First-principles data

formula	symmetry	theory	magnetic moment [Bohr magnetons per atom]
silver cadmium fluoride AgCdF₅	C2/c	r2SCAN	0.00